DFT results

| Crystal | Space group | Case | Theory | Remark | Electron work function [eV] |
|---|---|---|---|---|---|
| intermetallic Mg₆Ir₂Rh | - | (0001) film, around 8 Å in thickness, indices relative to the ordered structure's axes | HISS | doubtful | 3.24 |
| intermetallic Fe₂Ni₇ | P3̄1m, no. 162 | (0001) face, thickness t = 12.0 Å | BEEF-vdW | - | 5.08 |
| Ti3Co2Au3 | P-62m | (10-10) surface, 17.6 Å film | HSE06 | - | 4.00 |
| intermetallic Zr₂Ni₂Au | P4/mbm, no. 127 | (100) face, thickness t = 10.4 Å | r²SCAN | - | 3.60 |
| intermetallic SrZnGa | P6₃/mmc, no. 194 | (112̄0) face, thickness t = 9.1 Å | HISS+SOC | - | 3.45 |
| WTi₃C₄ (tungsten titanium carbide) | I4/mmm, no. 139 | (100) face, thickness t = 4.3 Å | r2SCAN+SOC | - | 3.53 |
| intermetallic Ta₂NbRu | Fm3̄m, no. 225 | (110) face, thickness t = 6.8 Å | r²SCAN | - | 4.57 |
| PtNi2Cu5 | I4/mmm | (100) surface, 7.2 Å film | HISS | - | 4.75 |
| Mn3Ga2Al2 | - | (100) film, about 8 Å thick (on the ordered crystal's own axes) | r²SCAN | doubtful | 4.60 |
| Sr4Mg3 | - | (110) film, about 9 Å thick, with Ca for the outermost Mg | HSE06 | doubtful: this k-mesh is coarse for a metal | 2.62 |
| WCoPt | Imm2 | (110) surface, 10.9 Å film | r2SCAN+rVV10 | - | 5.26 |
| intermetallic Zr₂TaFe | P4mm, no. 99 | (110) face, thickness t = 10.9 Å | r²SCAN | - | 4.02 |
| Ba₃Ni₂O₆ (barium nickel oxide) | I4/mmm, no. 139 | (101) face, thickness t = 3.8 Å | PBEsol | - | 3.79 |
| Sc₂Ti₂Ge₂N | I4/mmm, no. 139 | (100) face, thickness t = 4.0 Å | PBEsol | - | 3.35 |
| intermetallic TaWMo₄ | Cmmm, no. 65 | (100) face, thickness t = 8.9 Å | MS-PBEl | - | 4.54 |
| Ta2NbC3 | P-3m1 | (10-10) surface, 10.9 Å film | LDA | - | 4.48 |
| intermetallic MgYAu₂ | P6₃/mmc, no. 194 | (101̄0) face, thickness t = 12.0 Å | SOGGA | - | 3.65 |
| intermetallic Mg₂Pd₅Al | Pbam, no. 55 | (100) face, thickness t = 13.5 Å | r²SCAN | - | 4.08 |
| Mn₃Ru₂CoAs₃ (manganese ruthenium cobalt arsenide) | Amm2, no. 38 | (010) face, thickness t = 11.0 Å | PBEsol | - | 4.35 |
| ZrCoSi (zirconium cobalt silicide) | Pnma, no. 62 | (010) face, thickness t = 7.6 Å | PBEsol | - | 4.28 |
| intermetallic CuBi | - | Sb_Bi (11-fold site) in a sheet, 1 in every 16 substituted | HSE06 | doubtful | 3.98 |
| intermetallic MgTaRu₂ | Fm3̄m, no. 225 | (110) face, thickness t = 4.4 Å | HLE17 | - | 4.87 |
| intermetallic Pt₂Pd | I4/mmm, no. 139 | (110) face, thickness t = 9.8 Å | PBEsol | - | 5.57 |
| Au5Ag4Ge | P4/mmm | (101) surface, 5.7 Å film | MS-B86bl | - | 4.64 |